Simulation summary

formula; case; theory; remark; Δns in the atomic sphere relative to the same atom without the defect
amorphous InGaZnO4 (cooled at 270 K/ps); "In atom (with a share of the trapped electrons; neighbours O at 2.05, 2.19, 2.25 and 2.27 Å; nearest metal Zn at 2.93 Å; 1.76 Å from the defect) at an O vacancy (charge 0; the missing O was bonded to 2 In and 1 Zn; nearest metals Zn at 1.7 Å, In at 1.8 Å, In at 2.3 Å, Ga at 3.2 Å and Ga at 3.2 Å)"; r2SCAN; a learned potential made the glass; 0.10